1. rhombohedral MgMn4S3Se2 (space group R3m, rhombohedral): r²SCAN (remark: not the ground state) shear modulus (Hill average) 16.68 GPa, Young's modulus (Hill average) 45.78 GPa, elastic constant C11 87.06 GPa, elastic constant C12 48.21 GPa, elastic constant C13 43.57 GPa, elastic constant C33 93.88 GPa